Hf1 S1 Se2 Te1 Ti1 (P3m1), superlattice, 2/2 stacking
functional: PBE+D3(BJ)
volume: 23 Å³ per atom

Mn1 O3 Sr1 (P6_3/mmc)
functional: PBE
volume: 13 Å³ per atom

InGaAl2As3Sb (P21), 2 + 2 superlattice
functional: PET-MAD-S 1.6 (machine-learned potential)
volume: 26 Å³ per atom

Al1 As3 Ga1 In2 P1 (R3m), superlattice, 2/2 stacking
functional: PBE
volume: 26 Å³ per atom

Janus SnSSe
functional: LDA
volume: 23 Å³ per atom

Bi3 La2 Sb1 Y2 (P4/mmm), superlattice, 1/1 stacking
functional: PET-OMAD-S+D3(BJ) (machine-learned potential)
volume: 31 Å³ per atom

Nb1 Se4 W1 (P-6m2)
functional: GFN1-xTB (tight binding)
volume: 18 Å³ per atom

C1 N1 Nb1 Ta1 (Pmm2), superlattice, 1/1 stacking
functional: MACE-MPA-0 (machine-learned potential)
volume: 11 Å³ per atom